First-principles data

HSE06 ΔSCF on r²SCAN+rVV10 geometries run on ZrO2(-111) (monoclinic, clean surface), surface O atom (bonded to 2 Zr, and to Co of the adsorbate; level with the adsorbate-free surface's top heavy atom) beside reacted dicobalt hexacarbonyl tert-butylacetylene (rearranged), coverage 0.75 per nm² (remark: its lab check passed, but had no case like this; other products may be lower) finished: O 1s binding energy (referenced to the vacuum level of the adsorbate-free surface, calibrated to one measured line) = 534.72 eV, O 1s core-level shift with respect to the substrate line = -0.46 eV
HSE06 ΔSCF on r²SCAN+rVV10 geometries run on (101)-oriented α-cristobalite SiO2 with 4.9 × 10¹⁴ surface Si-CH3 groups/cm², O atom (in O4Ru; bonded to Ru, and to C of the surface) of reacted RuO4 (turned into CH3O4Ru (with CH3 from the slab, on Si)), coverage 0.61 per nm² (remark: its lab check passed, but had no case like this; other products may be lower; less sure, as electrons probably drifted into a level that the hole pulls down) finished: O 1s binding energy (referenced to the vacuum level of the adsorbate-free surface, calibrated to one measured line) = 537.66 eV, O 1s core-level shift with respect to the substrate line = 0.91 eV